Compound & Space group & Case & Functional & Remark & Smallest-magnitude principal value of the ¹⁷O hyperfine tensor [MHz] & Oxygen-17 hyperfine interaction tensor eigenvalue with the middle absolute value [MHz] & Largest-magnitude principal value of the ¹⁷O hyperfine tensor [MHz] & Core-polarization contribution to the ¹⁷O isotropic hyperfine coupling constant [MHz] \\
\hline
monoclinic HfO2 & P21/c & La on Hf's site next to Sc on Hf's site, charge -1, spin 1/2, about C1 symmetry, nucleus: O with 1 Sc at 2.04 Å, 1 Hf at 2.07 Å, 1 O at 2.11 Å and 1 La at 2.35 Å, with the most spin & HSE06 & this charge is never the stable one & 19.2 & 20.4 & -222 & 69.3 \\